Computed values

orthorhombic Re₃B (Cmcm, orthorhombic); DFT-PBEsol (remark: not checked against measurements; the lattice has imaginary phonons at 295 K in one or more functionals); specific Sharvin conductance, (001) plane 0.833 ×10¹⁵ S/m²; specific Sharvin conductance, (100) plane 0.928 ×10¹⁵ S/m²; specific Sharvin conductance, (010) plane 0.558 ×10¹⁵ S/m²; specific Sharvin conductance, (110) plane 0.907 ×10¹⁵ S/m²; specific Sharvin conductance, (101) plane 0.942 ×10¹⁵ S/m²; specific Sharvin conductance, (011) plane 0.780 ×10¹⁵ S/m²
amorphous SiO₂ slab bearing 4.1 OH per square nanometer of surface, band of the C-C stretch of CH3 bonded to C (mixed with the wag of CH2 bonded to C and Si; one mode per cell) at the reacting site after the step O-H* + Si(nPr)(OMe)3 → O-Si(nPr)(OMe)2* + MeOH, 1.5 nm² cell; DFT-PBEsol (remark: not checked against measurements; one small patch, and a learned potential made the glass; the product may have lower forms); IR intensity per cell from the dynamic dipole normal to the surface 1.2 km/mol